First-principles data

Crystal	Space group	Functional	Number of electrons in occupied 5p states per Sb atom	Band center ε_5p − E_F of occupied Sb states [eV]
Pd₈AlSb₂	Immm	r²SCAN	3.2	-4.65